Calculated properties

At the r²SCAN+U level, defect pyrochlore Fe2RbF6 shows a shear modulus G of 26 GPa and a Young's modulus E of 65 GPa.

At the r2SCAN level, TcZrBN in Cmcm, #63 shows a net magnetization of 0.00 μ_B/atom.

At the r2SCAN level, SmAu4Al6 in I4/mmm shows a volume of 18.9 Å3/atom.

According to r2SCAN, Hf2GeN4 in Imma has a net magnetization of 0.00 μ_B/atom.

At the r2SCAN level, the (01-12) surface of SrO2 in R-3 shows a surface energy σ of 0.13 J/m2.

According to r²SCAN+U+rVV10, the bismuth iron oxide Bi2FeO5 in P2_1, #4 has a formation enthalpy of -1.37 eV per atom.

At the r²SCAN+rVV10 level, AuCAs in P2/m, #10 shows a formation enthalpy of 0.04 eV per atom.

According to r2SCAN, CrCoNiCuH4 in I-4m2 has a shear modulus G of 55 GPa and a Young's modulus E of 148 GPa.